According to r²SCAN, dilute-limit Ru incorporation in ε-SnAg3 (Pmmn) (remark: it replaces Ag) has a solution enthalpy at the solid solubility limit of 1.42 eV and a ΔV of -5.2 Å³ per solute atom.
At the r2SCAN+rVV10 with HSE06 band edges level, a potassium-on-terbium antisite in KTbS2 (potassium terbium sulfide) (R-3m) (remark: further charges may be stable) shows a number of unpaired spins in the -1 charge state (4f electrons not counted) of 1 and a number of unpaired spins in the -2 charge state (4f electrons not counted) of 0.00.
At the r²SCAN level, Ba4InIr3O12 (barium indium iridium oxide) (C2/m) shows a cell volume per atom of 14 Å^3/atom.
At the r2SCAN+rVV10 level, a (010) slab of β-tin selenide (outermost layer Sn, subsurface Se) shows a cleavage energy E_cl of 32.5 meV/Å² and a mean in-plane tensile surface stress of -0.2 N/m.
According to r2SCAN with HSE06 band edges, a manganese-on-magnesium substitution in MgCu2SiS4 (I-42m) (remark: Its formation energy is below zero at every Fermi level, so either the crystal takes up this defect in bulk, or a competing phase that would limit it isn't listed) has a (0/-) defect level above the top of the valence band of 2.94 eV and a (0/-) defect level below the bottom of the conduction band of 0.04 eV.
At the r2SCAN+rVV10 level, a (110) slab of InAgTeSe (Cc) (outermost layer Te, subsurface In, from the bulk band edges) shows an electron affinity of 4.9 eV.
According to r2SCAN with HSE06 band edges, a fluorine-on-oxygen substitution in PtP2O6 (Pmna) (Wyckoff 8i, x = 0.11, y = 0.26, z = 0.83, growth conditions giving the defect its lowest formation energy) has a formation energy (charge +1, Fermi level at VBM) of 0.97 eV, a formation energy (charge 0, Fermi level at VBM) of 2.93 eV and a formation energy (charge -1, Fermi level at VBM) of 3.87 eV.
According to HSE06, a (01-111) slab of tetradymite-type Bi2TeSe2 (outermost layer Se, subsurface Bi and Te, from the bulk band edges) has an E_vac − E_VBM of 5.5 eV.
According to HSE06, the complex formed by a boron-on-carbon substitution and a phosphorus-on-carbon substitution in 4H-silicon carbide has a complex binding energy (isolated defects minus complex) for Fermi level at the valence band maximum of 0.21 eV, a complex binding energy (isolated defects minus complex) for Fermi level in the middle of the gap of 0.49 eV, a complex binding energy (isolated defects minus complex) for Fermi level at the conduction band minimum of 0.49 eV and a complex binding energy (isolated defects minus complex) for neutral defects of 3.04 eV.
At the r2SCAN with HSE06 band edges level, interstitial Al in CuAu-ordered GaAlN2 (P-4m2) (in the growth that favours it most) (remark: further charges may be stable) shows a ΔH_f (E_F = E_VBM + E_g/2) of 5.58 eV.
At the r²SCAN level, a neutral sulfur vacancy in stannite-type silver zinc tin sulfide (sulfur chemical potential at its upper limit) shows an E_form of 1.5 eV.
At the r2SCAN+rVV10 with HSE06 band edges level, N on Se's site in monoclinic As2Se3 (P21/c) (site 4e at 0.13 0.62 0.6, in the growth that favours it most) (remark: further charges may be stable) shows a ΔH_f (E_F = E_VBM + E_g/2) of 2.29 eV.
At the r²SCAN level, a (100) slab of Mg2CrRh5B2 (magnesium chromium rhodium boride) (P4/mbm) (outermost layer Mg, subsurface Rh) shows a work function φ of 4.1 eV.
At the r²SCAN level, a (010) slab of NiUSe3 (nickel uranium selenide) (Pnma) (outermost layer Se, subsurface USe) shows a work function φ of 5.8 eV.
At the r2SCAN+rVV10 with HSE06 band edges level, a fluorine-on-bromine substitution in RbAuBr4 (rubidium tetrabromoaurate) (P2_1/c) (Wyckoff position 4e at (0.11, 0.01, 0.38), chemical potentials fixed by the host's decomposition products) shows a formation energy (charge +1, Fermi level at VBM) of -0.22 eV and a formation energy (charge 0, Fermi level at VBM) of 0.20 eV.
According to r²SCAN, C on O's site next to In on Hf's site in monoclinic HfO2 (P21/c) has a (0/3-) defect level above the top of the valence band of 2.49 eV.
At the r²SCAN level, a (001) slab of CaSiP2 (I-42d) (outermost layer a half-occupied layer of P, subsurface CaSi, from the bulk band edges) shows an E_vac − E_VBM of 4.8 eV.
According to r2SCAN with HSE06 band edges, a magnesium vacancy in Mg2OSe (Pmmn) (Wyckoff site 2a, (x, y, z) = (0.25, 0.25, 0.17), atomic chemical potentials minimizing the defect formation energy) (remark: further charges may be stable) has a formation energy (charge -1, Fermi level at VBM) of 2.71 eV and a formation energy (charge -2, Fermi level at VBM) of 3.51 eV.
According to r2SCAN with HSE06 band edges, the magnesium self-interstitial in LiNbO3-type magnesium metastannate (at the chemical potential limit most favorable to the defect) (remark: further charges may be stable) has a ΔH_f (E_F = E_VBM + E_g/2) of 0.07 eV.
According to r2SCAN on a learned potential's paths, Na migration by the vacancy mechanism in NaCd4P3 (R-3m) (charge: 1, path: the easiest) has an activation energy for migration of 0.71 eV.
At the HSE06 level, the complex formed by a magnesium-on-gallium substitution and a nitrogen-on-arsenic substitution in GaAs (gallium arsenide) (remark: shallow levels aren't counted) shows a charge state stable across the entire band gap of -1 e.
At the r2SCAN+rVV10 with HSE06 band edges level, Al on Mg's site in CaMg2Bi2 (P-3m1) shows a (+/0) defect level above the top of the valence band of 0.91 eV, a (+/0) defect level below the bottom of the conduction band of 0.20 eV, a (0/-) defect level above the top of the valence band of 0.94 eV and a (0/-) defect level below the bottom of the conduction band of 0.18 eV.
According to r2SCAN with HSE06 band edges, an oxygen vacancy in BaAg2O2 (barium silver oxide) (I4_1/amd) has a (2+/+) defect level above the top of the valence band of 0.58 eV, a (2+/+) defect level below the bottom of the conduction band of 2.48 eV, a (+/0) defect level above the top of the valence band of 1.16 eV, a (+/0) defect level below the bottom of the conduction band of 1.90 eV, a (0/2-) defect level above the top of the valence band of 2.97 eV and a (0/2-) defect level below the bottom of the conduction band of 0.09 eV.
According to r²SCAN, the (023) surface of Sc2InSe4 (Cmcm) (ending in half a plane of Se over Se and Se) has a work function φ of 5.1 eV.